First-principles data

A Si atom (bonded to 2 O at 1.65 to 1.66 Å and 1 Si at 2.36 Å; 0.0 Å from the defect's centre; 1.4 Å into the amorphous SiO2 from the interface) at a Si dangling bond (backed by two O and one Si) (charge 0; spin moment 1 μB; 1.4 Å into the amorphous SiO2 from the interface) in a stack of SiO₂ on (111) silicon was studied in HSE06 (remark: one small model of the interface), where its ground-state Si partial charge from intrinsic atomic orbitals equals 0.99 e.
Mo(NH₃)P on β-Mo₂N(001) with both Mo and N atoms in the terminating layer was studied in rev-vdW-DF2, where its q_ads (Bader) equals -0.11 e, its adsorption-induced work function change at a coverage of one adsorbate per 1.08 nm² equals -0.92 eV and its largest harmonic frequency of the adsorbed species equals 3444 1/cm.
Within r2SCAN on r2SCAN+rVV10 geometries, the reaction Al-O + H2 → Al-H + H-O of one molecule with one Al-O bond in a-LaAlO₃ (attack on the Al of one AlO4 unit, at a 1.71 Å bond selected for a low-lying product, leaving O shared by 1 Al and 2 La at 128° and 130° to that bond) (remark: the same calculation in r2SCAN+rVV10 missed its lab check on reaction energies; a learned potential made the glass; other bonds change too; the search is unsure in glasses with a metal; the molecule splits at another bond first; the attacked bond doesn't fully break) is found to have a ΔEr with respect to the isolated gas molecule and the empty glass host (exothermic if < 0) of 0.08 eV.
Within HISS, a Ga vacancy with added 3 H near the interface of Al2O3 on As-terminated In0.5Ga0.5As(001) (5.4 Å into the In₀.₅Ga₀.₅As from its upper (001) interface with Al₂O₃, arsenic-terminated (interface 1)) (remark: one site in one model; shallow levels aren't counted) is found to have a defect charge q stable over the whole In₀.₅Ga₀.₅As bandgap of 0.00 e.
Within r2SCAN, an extra Zr atom in hydrogenated amorphous silicon nitride (SiN:H) with 20% H (charge +4, mean over cells' lowest sites) (remark: the glass is a bond-switching model) is found to have a net atomic charge of Zr from Bader analysis of 2.44 e and a total magnetization of 0.0 μ_B.
Within r2SCAN, cleavage along the (0001) plane of zirconium (Zr) in P6₃/mmc, #194 (fracture between adjacent planes of atoms initially 2.58 Å apart) (remark: r2SCAN probably overstates the clean faces' magnetism) is found to have a cohesive stress at a rigid separation of 1.05 Å of 18.3 GPa, a cohesive stress at a rigid separation of 1.4 Å of 15.6 GPa, a cohesive stress at a rigid separation of 1.9 Å of 10.4 GPa, a cohesive stress at a rigid separation of 2.6 Å of 5.02 GPa and a cohesive stress at a rigid separation of 3.6 Å of 1.17 GPa.
A C atom (bonded to 3 H and N; one of 8 alike) of intact adsorbed Zr(NMe2)4 on pristine W(110) (adsorption density 0.88 nm⁻²) was studied in r2SCAN ΔSCF on r2SCAN+rVV10 geometries (remark: not checked against measurements; at best metastable, as a reacted form is lower), where its core-level C 1s binding-energy shift (relative to C bonded to 3 H and N in gaseous Zr(NMe2)4, a mean over 8 such atoms, after adding the adsorbate-free surface's work function) equals -0.43 eV, its initial-state part of the C 1s shift (relative to C bonded to 3 H and N in gaseous Zr(NMe2)4, a mean over 8 such atoms, after adding the adsorbate-free surface's work function) equals 2.01 eV and its final-state (screening) part of the C 1s shift (relative to C bonded to 3 H and N in gaseous Zr(NMe2)4, a mean over 8 such atoms, after adding the adsorbate-free surface's work function) equals -2.44 eV.
gallium-doped cubic ZnS (space group F-43m), 1.56% Zn-site substitution, 4.0×10²⁰ cm⁻³ (periodic neutral impurities, r2SCAN lattice of the undoped host, spin-orbit coupling neglected) was studied in r2SCAN (remark: not checked against measurements), where its M_tot per dopant equals 0.93 μ_B, its local magnetic moment of Ga equals 0.28 μ_B and its magnetic moment μNN on the neighbors of Ga equals 0.35 μ_B.
Within r2SCAN on HSE06 geometries, the Mg–C complex (Mg_{Hf}–C_{O}) in monoclinic hafnia (charge +1, spin 1/2, on the O site with 3 Hf at a mean 2.08 Å, about C1 symmetry, nucleus: Hf with 6 O at 2.03 to 2.23 Å and 1 C at 2.40 Å, 2.4 Å from the atom with the most spin) (remark: the isotropic part lacks core polarization) is found to have a ¹⁷⁷Hf isotropic hyperfine parameter a_iso of 63.8 MHz and a dipolar ¹⁷⁷Hf hyperfine coupling constant T (A∥ = a_iso + 2T) of 5.50 MHz.
Within r2SCAN ΔSCF on HSE06 geometries, a Hf atom (bonded to 5 O at 2.01 to 2.13 Å; 2.3 Å from the defect's centre; 1.0 Å into the amorphous HfO2 from the interface) at an O vacancy (charge 0; 0.4 Å into the amorphous HfO2 from the interface) in a stack of all-amorphous HfO₂-on-In₃GaZn₂O₈ stack (remark: atoms' shifts narrowly missed their lab check; one small model of the interface; the frozen core made Hf's shifts 21% too large in test molecules) is found to have a Hf 4f CLS vs. the same atom with the defect absent of -0.16 eV.
A C atom (bonded to 2 H, N and C; one of 2 alike) of intact adsorbed SiH3(NEt2) on NiSi(010) (clean surface, Pnma indexing, b = shortest axis) (adsorption density 0.89 nm⁻²) was studied in PBEsol ΔSCF on r2SCAN+rVV10 geometries (remark: not checked against measurements; the thin slab distorts; the surface is metastable, as it has a lower form), where its core-level C 1s binding-energy shift (relative to C bonded to 2 H, N and C in gaseous SiH3(NEt2), after adding the adsorbate-free surface's work function) equals -0.76 eV.
An O atom (neighbours Ga at 2.01 Å (which has 5 O), Ga at 2.07 Å (4 O), Ga at 2.11 Å (3 O), In at 2.17 Å (6 O); 2.64 Å from the defect) at an O vacancy holding one H (charge 0; as H on metal; the missing O was bonded to 3 Ga; nearest metals Ga at 1.6 Å, Ga at 1.9 Å, Ga at 2.3 Å, In at 3.3 Å and In at 3.7 Å) in a-In-Ga-O (cation ratio In:Ga = 1:2) was studied in r2SCAN (remark: not checked against measurements; a learned potential made the glass; it may ionize in a larger cell; this form is never the stable one in HSE06), where its ¹⁷O isotropic hyperfine coupling constant equals -140 MHz, its ¹⁷O hyperfine coupling Axx (smallest-magnitude principal value) equals -122 MHz, its ¹⁷O hyperfine coupling Ayy (intermediate-magnitude principal value) equals -122 MHz and its largest-magnitude principal component of the oxygen-17 hyperfine interaction equals -175 MHz.
The [1̄21̄0]-oriented step edge on the (101̄0) face of cobalt (Co) in P6₃/mmc, #194 (monolayer-high step on the unreconstructed (303̄1) vicinal surface, 11.9 Å wide terraces with closely spaced top two planes, edge termination second lowest in PBEsol energy, with 6-fold coordinated Co as its least coordinated atom) was studied in RPBE on rescaled PBEsol geometries (remark: the same calculation in r2SCAN+rVV10 missed its lab check), where its E_step per period along the step equals 551 meV and its step formation energy β per unit length equals 219.0 meV/Å.
Ir in place of one Ta atom 0.8 Å below the Si-terminated TaSi2(10-12) surface was studied in rev-vdW-DF2 (remark: this method missed its lab check on pure metals), where its E_f(Ir_Ta) with respect to solid Ir and Ta equals -0.18 eV and its segregation energy relative to the equivalent site 4.2 Å below the surface (negative if this site is favored) equals -1.28 eV.
OH⁻ cleavage of the Si–H bond of SiH(NH₂)₂–H in water, a hydrogen-rich nitride or polysilazane cluster model (3 additional explicit H₂O, etchant at 1 mol L⁻¹, alternative pathway (associative) rather than the lowest found) was studied in r2SCAN-D4/SMD//B3LYP-D4 (remark: this method missed its lab check), where its maximum Gibbs energy rise from the reactants or any minimum to a later transition state at 25 °C equals 48.6 kJ/mol.
Within r2SCAN+rVV10, the band of the C-O stretch of CO bonded to Ru (the lower in wavenumber of 2 such; one mode per cell) at the reacting site after the step O-Ru(C5H5)(CO)2* + H2O → O-Ru(OH)(CO)2* + CpH (earlier: RuCpEt(CO)2 binds at O-H and loses Et as C2H6) on α-cristobalite SiO2(101) with 4.9 single silanols per nm² (1.6 nm² cell) (remark: not checked against measurements; the product may have lower forms) is found to have an IR intensity per cell with the field normal to the surface of 110 km/mol.
The reaction S(g) → S(surface) on S-adsorbed Nb(110) (θ = 13.0 S/nm², initially adsorbate-free surface) (periodic surface cell, 0.92 nm² in area) was studied in r2SCAN+rVV10 (remark: this method missed its lab check; a rebuilt layer, which a real surface needn't reach), where its mean reaction energy between zero coverage and this coverage equals -5.97 eV.
An O atom (bonded to 2 In, 1 Ga and 1 Zn; to 2 In and 1 Ga without the defect; 3.84 Å from the defect) at interstitial H (charge +1; as a hydroxyl; nearest metals Zn at 2.4 Å, In at 2.5 Å, Zn at 2.5 Å, Ga at 2.6 Å and Zn at 2.7 Å) in a-InGaZnO (In:Ga:Zn = 3:2:1) was studied in r2SCAN (remark: not checked against measurements; a learned potential made the glass; without the cell's charged background, about 0.2 eV higher per unit of positive charge; with the core hole its sign may differ), where its O 1s binding energy shift without final-state effects, relative to the O average in the defect-free film equals 0.65 eV and its initial-state contribution to the O 1s binding energy shift, referenced to the same atom with no defect present equals 0.52 eV.
Within r2SCAN+rVV10, the ligand transfer F* + AlCl(CH3)2 → CH3* + AlFCl(CH3), which hands CH3 to a top Al atom (originally bonded to 2 O and 2 F; already with 1 CH3 in place of as many F) on surface-fluorinated α-Al₂O₃(0001), 10.2 F nm⁻² (periodic surface cell, 1.37 nm² in area) (remark: not checked against measurements; the ligand ends on another atom; the starting surface has a lower form) is found to have an overall reaction energy, separated reactants to separated products of -0.23 eV and an energy change on desorption of the gaseous product of 0.23 eV.
A Zn atom (bonded to 4 O at 1.90 to 2.01 Å) in a-InGaZnO (In:Ga:Zn = 10:1:1) (melt-quench model no. 6, without defects) was studied in LAK on r2SCAN geometries (remark: such values missed their lab check; a learned potential made the glass), where its C_Q (e²qQ/h) of ⁶⁷Zn equals -16.8 MHz.
C diffusion along the Σ7 (21-30)[0001] symmetric tilt grain boundary in hcp Ru was studied in PBEsol (remark: the same calculation in r2SCAN missed its lab check), where its diffusion activation energy along [0001], including any defect formation equals 0.79 eV, its diffusion activation energy along [45̄10], including any defect formation equals 1.94 eV, its activation energy in the easiest direction minus the bulk value equals -0.79 eV and its difference between grain-boundary and bulk activation energies plus segregation energy (lowest-barrier direction) equals -2.10 eV.
One N2 molecule in a-Y₂O₃ (at one cell's bottleneck, in a ring of 4 Y and 4 O atoms, centred 1.33 Å from the nearest atom of the undisturbed glass, closest contact N to O 2.00 Å) was studied in PBE0-D3(BJ) on r2SCAN+rVV10 geometries (remark: not checked against measurements; a learned potential made the glass; bonds of the glass change; the gas is partly an ion, which semilocal DFT favours; a lower path may be missing; counted from a lower form of the glass), where its diffusion barrier (highest point on the lowest-barrier path through the glass, relative to the lowest-energy site) equals 3.22 eV.
the reaction Al(Me-amd)(C2H5)2* → Al(C2H5)2* + Me-amd* on Al-terminated Ni2Al3(10-11) (Me-amd: N,N'-dimethylacetamidinate) was studied in RPBE//rev-vdW-DF2 (remark: this method puts whole depositions too far uphill), where its reaction energy at infinite separation of the adsorbed species equals -0.68 eV.
Within rev-vdW-DF2//r2SCAN+rVV10, SiH2(NEt2)2 adsorbed on bare GaAs(110) (intact molecule, surface coverage 0.55 nm^-2) (remark: the same calculation in r2SCAN+rVV10 missed its lab check) is found to have an adsorption energy E_ads (negative = exothermic) of -0.79 eV.
Within HSE06 ΔSCF, an O atom (bonded to 2 Si at 1.64 to 1.65 Å with an angle of 142°; 2.0 Å from the defect's centre; at the Si/SiO2 interface at the channel's upper face) at a Si dangling bond (backed by two Si and one O) with added F (charge 0; 0.2 Å into the amorphous SiO2 from the Si/SiO2 interface at the channel's upper face) in a stack of HfO2/nitrided SiO2 on Si(001) (remark: atoms' shifts narrowly missed their lab check; one small model of the interface) is found to have an O 1s CLS vs. the same atom with the defect absent of 0.18 eV.
Within harmonic transition-state theory on rev-vdW-DF2, the reaction CH3C(O)2CHC(CH3)O* + O* → CH3C(O)2CHC(CH2)O* + OH* on Ir(100) (remark: this method missed its lab check on barriers) is found to have a log10 of the forward rate coefficient in s⁻¹ per surface site at 200 °C, for unit coverages of the reactants of 4.9, a log10 of the forward rate coefficient in s⁻¹ per surface site at 300 °C, for unit coverages of the reactants of 6.3, a log10 of the forward rate coefficient in s⁻¹ per surface site at 400 °C, for unit coverages of the reactants of 7.4 and a log10 of the backward rate constant in site⁻¹ s⁻¹ at 300 °C and unit coverages of 0.4.
An O atom (bonded to 1 Ga and 2 Zn; 2.77 Å from the defect) at an O vacancy with one H 3.5 Å away (charge -1; as H on metal; the missing O was bonded to 2 Ga and 1 Zn; the metals nearest to the vacant site are Ga at 1.3 Å, Ga at 1.8 Å, Zn at 2.1 Å, Ga at 3.2 Å and Ga at 3.5 Å) in a-Ga-Zn-O (cation ratio Ga:Zn = 2:1) was studied in LAK on r2SCAN geometries (remark: such values missed their lab check; a learned potential made the glass; metals trap two of the electrons), where its ¹⁷O quadrupolar coupling constant C_Q equals 6.41 MHz.
Within B3LYP-D4/C-PCM, the third transition state in the aqueous cleavage of the Si-O bond of SiF3-OZr(OH)3 (a cluster model of a silicate of Zr) by HF (3 further explicit waters, etchant at 1 mol/L, associative path; at this point: Si-O forms) is found to have a Si–O distance to the leaving group of 1.715 angstrom, an imaginary frequency (absolute value) of 64 1/cm, a forming Si–O bond distance of 2.908 angstrom and an entering group–reaction centre–leaving group angle of 73 degrees.
The band of the bend of CH bonded to two C and Mo (mixed with the C-C stretch of CH bonded to two C and Mo; bend of CH bonded to two C and two Mo; the highest in wavenumber of 3 such; one mode per cell) at the reacting site after the step C5H5* → C5H4* + H* (earlier: Cp is adsorbed alone) on bare Mo(110) surface (computational cell 1.1 nm² in area) was studied in PBEsol (remark: such values missed their lab check in r2SCAN+rVV10; the product may have lower forms), where its wave number (harmonic) equals 1343 1/cm.
A Mo atom occupying an Al lattice site (Mo_{Al}) in aluminum antimonide (AlSb) (charge state +1, 2 unpaired electrons, free-carrier scattering neglected, defect concentration 1 × 10²⁰ cm⁻³) was studied in r2SCAN + T-matrix and Boltzmann transport (remark: this method missed its lab check on dopants that give free carriers; the defect's scattering is probably a little low; leaves out scattering by the defect's spin or reorientation), where its κL (300 K, defect IFC perturbation only) equals 35.5 W/mK.
Within PBE0-D3(BJ)//ωB97X-D3(BJ), the WO₂(C₂H₅)₂···Zn(C₂H₅)Cl product complex formed by gas-phase ligand exchange between WO₂(C₂H₅)Cl and Zn(C₂H₅)₂ (spin singlet) (remark: not checked against measurements) is found to have a ΔH(298 K) relative to separated reactants of -107.3 kJ/mol.
Within DD-r2SCAN, Si on B's site next to Si on B's site in BN in F-43m (in its lowest form at each charge) (remark: not checked against measurements) is found to have a relaxation volume for q = +1, EF at the VBM of 13.7 Å³, a relaxation volume of the defect with charge +1, electron chemical potential at the CBM of 14.3 Å³, a lowest (most negative or least positive) strain derivative of the formation energy among defect orientations, (001) biaxial tension, charge state +1, Fermi level at the valence band maximum of -569 meV/%, a largest (most positive) strain derivative of the formation energy among defect orientations, (001) biaxial tension, charge state +1, Fermi level at the valence band maximum of -512 meV/%, a minimum ∂E_form/∂ε over orientations, uniaxial tension along [110] with lateral relaxation, charge state +1, Fermi level at Ev of -313 meV/% and a formation energy change per unit tensile strain under [110] uniaxial stress, highest value over orientations, q = +1, EF at the valence band maximum of -203 meV/%.